We ran HSE06 on cubic MnGa in P2_13, #198 (remark: doubtful; without LO-TO splitting) and found that its maximum zone-center phonon frequency (no LO-TO splitting) is 203 cm⁻¹. When rhombohedral SrBi2ZrO6 in R3, #146 (P = 2 GPa) is calculated with TM, the calculated VBM–CBM gap is 2.98 eV.